Simulation summary

Calculations on Nb9MoO25 [No. 5] with r2SCAN+U yield a saturation magnetisation μ_0M_s of 0.022 T and a spin polarization P at the Fermi energy of 73 %.
Calculations on TiNb2B2 [P4/mbm] with r2SCAN yield a spectral reflectance R(λ) at 450 nm of 50 %, a spectral reflectance R(λ) at 550 nm of 55 %, a spectral reflectance R(λ) at 633 nm of 56 % and a spectral reflectance R(λ) at 650 nm of 55 %.
Calculations on CaY2MoO6 [No. 1] with r2SCAN+U yield a C45 of 1.6 GPa, a C46 of -7.3 GPa and a C56 of -1.2 GPa.
Calculations on germanium(IV) oxide [No. 20] with r2SCAN yield a m_e*[001] of 0.46 mₑ, a m_e*[010] of 0.47 mₑ and an effective mass of electrons along the crystallographic a axis of 0.53 mₑ.
Calculations on LaPdAuAl2 [P4/nmm] with r2SCAN yield an interband ε_2 at 0.5 eV of 80, an interband ε_2 at 0.75 eV of 42, an interband ε_2 at 1 eV of 31, an interband ε_2 at 1.25 eV of 23, an interband ε_2 at 1.5 eV of 17 and an interband ε_2 at 2 eV of 13.
With r2SCAN+rVV10, we obtain for CsAgMnTe3 [No. 11] a shortest Mn–Te distance of 2.74 Å, a shortest Ag–Te distance of 2.82 Å and a shortest Cs–Te distance of 3.78 Å.
With r2SCAN, we obtain for YMg6Ag2 [No. 123] a distance between nearest silver atoms of 2.65 Å, a shortest Mg–Ag distance of 2.74 Å, a distance between nearest magnesium atoms of 3.06 Å and a shortest Y–Ag distance of 3.33 Å.
With r2SCAN+U, we obtain for SrCo3O6 [No. 12] a C44 of 31.8 GPa, a C55 of 39.6 GPa, a C66 of 107 GPa, a C15 of -13.9 GPa, a C25 of 14.7 GPa and a C35 of 2.8 GPa.